Within r2SCAN+rVV10, BaPb4Te5 (space group Immm) is found to have a ⟨q_Bader⟩(Ba) of 1.37 e, a ⟨q_Bader⟩(Pb) of 0.78 e and a ⟨q_Bader⟩(Te) of -0.90 e.

tetragonal CaYIn2 (space group P4/mmm) was studied in r2SCAN, where its Ca 3d partial density of states at the Fermi level per eV per Ca atom equals 0.28, its Y 4d partial density of states at the Fermi level per eV per Y atom equals 0.84, its In 5s partial density of states at the Fermi level per eV per In atom equals 0.036 and its In 5p partial density of states at the Fermi level per eV per In atom equals 0.32.